Computed values

Within self-consistent HSE06 on r2SCAN+rVV10 geometries, a shorted capacitor of polar (Pca21) HfO2 (001) between Re(0001) electrodes (8 cation planes thick, hcp Re strained to fit the film, abrupt single-domain model, polarization counted from cubic fluorite) (remark: the same calculation in HSE06 missed its lab check; the electrode is strained by up to 5.3%; a hybrid is unreliable in the metal) is found to have an electron barrier height for polarization directed away from the interface of 1.82 eV, a Φ$_{n}$ (P pointing toward the interface) of 3.30 eV, an E$_{F}$ − E$_{V}$ at the interface that the polarisation points away from of 4.40 eV and a hole SBH at the interface on the head side of the polarization vector of 2.91 eV.

Within r2SCAN+rVV10, an orthorhombic (Pca2_1) Hf$_{0.5}$Zr$_{0.5}$O$_{2}$(111) ferroelectric capacitor with Ru(0001) electrodes at zero bias (6 cation planes thick, ordered alloy, hcp Ru strained to fit the film, abrupt single-domain model, polarization counted from cubic fluorite, with Ge in place of all the outermost cations at its top interface, polarized toward the top interface) (remark: the same calculation in HSE06 missed its lab check; the film became distorted at an interface) is found to have an electron barrier height for polarization directed away from the interface of 1.82 eV, a Φ$_{n}$ (P pointing toward the interface) of 2.30 eV, an E$_{F}$ − E$_{V}$ at the interface that the polarisation points away from of 2.75 eV and a hole SBH at the interface on the head side of the polarization vector of 2.27 eV.

a shorted capacitor of tetragonal (P4mm) BaTiO$_{3}$ (001) on SrO-ended SrRuO$_{3}$(001) and under SrO-ended SrMoO$_{3}$(001) (17 cation planes thick, ending in TiO2, cubic perovskite SrRuO3 and cubic perovskite SrMoO3 strained to fit the film, abrupt single-domain model, polarized away from the top interface, reached by spontaneous reversal from the opposite polarity) was studied in HSE06 band edges on the r2SCAN+rVV10 line-up (remark: this method missed its lab check; sensitive to the k-mesh; sensitive to spin; a band edge is near the Fermi level in r2SCAN+rVV10, so carriers may spill into the film), where its electron barrier height for polarization directed away from the interface equals 0.76 eV, its Φ$_{n}$ (P pointing toward the interface) equals 0.58 eV, its E$_{F}$ − E$_{V}$ at the interface that the polarisation points away from equals 2.57 eV and its hole SBH at the interface on the head side of the polarization vector equals 2.75 eV.

Within PBEsol on r2SCAN+rVV10 geometries, a wurtzite-type Zn$_{0.67}$Mg$_{0.33}$O(0001) capacitor with Si-terminated NiSi$_{2}$(111) electrodes at zero bias (8 cation planes, ordered alloy with zigzag minority-cation chains, fluorite NiSi$_{2}$ in-plane strained to the film, abrupt interfaces and one domain) (remark: the same calculation in HSE06 missed its lab check; carriers spilled into the film in r2SCAN+rVV10, so barriers and fields reflect a pinned band edge, not the interface) is found to have an electron barrier height for polarization directed away from the interface of -0.35 eV, a Φ$_{n}$ (P pointing toward the interface) of -0.38 eV, an E$_{F}$ − E$_{V}$ at the interface that the polarisation points away from of 1.98 eV and a hole SBH at the interface on the head side of the polarization vector of 2.01 eV.